{"formula": "CsRbK₂OI₂", "sg": "I4mm", "case": "Oᵢ (q = 0) center, 35-atom simulation cell, with respect to the elemental phases", "xc": "SevenNet-0 (machine-learned potential)", "formation energy E_f [eV]": -1.06}
{"formula": "Sr2Mg3GaSn4", "sg": "P-4m2", "case": "neutral B interstitial, 30-atom cell, from the pure elements", "xc": "r2SCAN+SOC", "remark": "doubtful: it includes the strain energy of another functional's geometry", "formation energy E_f [eV]": 2.26}
{"formula": "Au₄GaSnSb₂", "sg": "I4/mmm", "case": "V_{Ga} (q = 0) center, 32-atom simulation cell, with respect to the elemental phases", "xc": "r²SCAN", "formation energy E_f [eV]": 0.84}
{"formula": "BaCaZnS₃", "sg": "Cmcm", "case": "Caᵢ (q = 0) center, 36-atom simulation cell, with respect to the elemental phases", "xc": "PET-OMat-S (machine-learned potential)", "formation energy E_f [eV]": 1.20}
{"formula": "In₃GaPSb₃", "sg": "P1", "case": "Inᵢ (q = 0) center, 32-atom simulation cell, with respect to the elemental phases", "xc": "OFR2", "remark": "doubtful: it includes the strain energy of another functional's geometry", "formation energy E_f [eV]": 1.68}
{"formula": "W₃Se₂Te₄", "sg": "P6̄m2", "case": "V_{Te} (q = 0) center (site 1 of 2), 36-atom simulation cell, with respect to the elemental phases", "xc": "HSE06", "remark": "doubtful: it includes the strain energy of another functional's geometry", "formation energy E_f [eV]": 2.55}
{"formula": "NbPt6In", "sg": "P4/mmm", "case": "neutral C interstitial, 32-atom cell, from the pure elements", "xc": "SevenNet-l3i5 (machine-learned potential)", "formation energy E_f [eV]": 3.00}
{"formula": "PdNiCuIn2", "sg": "P3m1", "case": "neutral Pd interstitial, 30-atom cell, from the pure elements", "xc": "r2SCAN+rVV10", "formation energy E_f [eV]": -1.78}
{"formula": "Hf2S3Se", "case": "neutral Hf vacancy (next to 3 S and 3 Se) in a sheet, 36-atom cell, from the pure elements", "xc": "SevenNet-l3i5 (machine-learned potential)", "formation energy E_f [eV]": 7.21}
{"formula": "Zr₄Bi₃", "sg": "I4̄3d", "case": "V_{Zr} (q = 0) center, supercell size: 28 atoms, chemical potential limit: Zr-rich", "xc": "PBEsol", "formation energy E_f [eV]": 0.76}
{"formula": "Sr₃Pd₄Bi₂Sb₂", "sg": "P3̄m1", "case": "V_{Pd} (q = 0) center (8-fold site), 44-atom simulation cell, with respect to the elemental phases", "xc": "MACE-MPA-0 (machine-learned potential)", "formation energy E_f [eV]": 0.36}
{"formula": "Ta₇Mo", "sg": "Im3̄m", "case": "V_{Ta} (q = 0) center (next to 8 Ta), supercell size: 32 atoms, chemical potential limit: Ta-rich", "xc": "r²SCAN", "formation energy E_f [eV]": 2.96}